Simulation summary

With HSE06 hybrid DFT, we obtain for a (10-10) slab of NbNi2 (space group P6_3/mmc) (12.3 Å thick layer) a mean density of states in a window of roughly ±0.2 eV centred on EF of 0.747 states/eV per atom. With MACE-MPA-0 (machine-learned potential), we obtain for Sc3PtGa2Al3 (space group P-62m) a formation energy from the elements of -0.82 eV per atom. With r2SCANh, we obtain for a Zr substitutional on Ti (Zr_{Ti}) (site 1 of 4) in Ti4Pt4Ge3Si (space group R3m) (1 out of 12) a calculated widest band gap in the vicinity of the Fermi level of 1.663 eV and a calculated occupied-unoccupied gap of 1.663 eV. With r2SCAN+rVV10, we obtain for a (110) slab of CoNiCu3Al5 (space group P4mm) (4.1 Å thick layer) (remark: doubtful) a spin polarization near the Fermi level of -2.96 %. With DFT (PBEsol), we obtain for SnGe4S2Se3 (space group R3m) an atomic volume of 21.7 Å³ per atom. With DFT (PBEsol), we obtain for O substituting for B in W2B (space group I4/mcm) (25% O) a mean density of states in a window of roughly ±0.4 eV centred on EF of 0.517 states/eV per atom. With PET-MAD-S 1.6 (machine-learned potential), we obtain for Zr2V3Ir (space group R-3m) a bulk modulus B0 of 136 GPa. With HSEsol, we obtain for a Rh substitutional on Ga (Rh_{Ga}) (site 1 of 2) in monoclinic gallium(III) selenide (8.33% Rh doping) a calculated occupied-unoccupied gap of 0.843 eV.